compound	case	method	result
clean copper (111) surface	reaction HfCp2Cl2 → C10H9Cl2Hf* + H* (by C-H scission; HfCp2Cl2 = dichlorobis(cyclopentadienyl)hafnium), slab cell with a surface area of 0.88 nm²	r2SCAN+rVV10	d_TS(C–H) of the bond cleaved in the reaction 1.64 angstrom; lower bound on the imaginary frequency of the transition state 911 cm-1; zero-point correction to the activation energy measured from the separated reactants -0.21 eV
bare W(110)	reaction Ru(tmm)(CO)3 → C7H5O3Ru* + H* (by C-H scission; Ru(tmm)(CO)3 = tricarbonyl(trimethylenemethane)ruthenium), 1.13 nm² cell	r2SCAN+rVV10	d_TS(C–H) of the bond cleaved in the reaction 1.66 angstrom; lower bound on the imaginary frequency of the transition state 819 cm-1; zero-point correction to the activation energy measured from the separated reactants -0.33 eV
clean molybdenum (110) surface	reaction butanal → C4H7O* + H* (by C-H scission), slab cell with a surface area of 1.12 nm²	r2SCAN+rVV10	d_TS(C–H) of the bond cleaved in the reaction 1.58 angstrom; lower bound on the imaginary frequency of the transition state 970 cm-1; zero-point correction to the activation energy measured from the separated reactants -0.17 eV
clean ruthenium (0001) surface	reaction CoCp(CO)2 → C7H4CoO2* + H* (by C-H scission; CoCp(CO)2 = dicarbonyl(cyclopentadienyl)cobalt), slab cell with a surface area of 1.01 nm²	r2SCAN+rVV10	d_TS(C–H) of the bond cleaved in the reaction 1.50 angstrom; lower bound on the imaginary frequency of the transition state 828 cm-1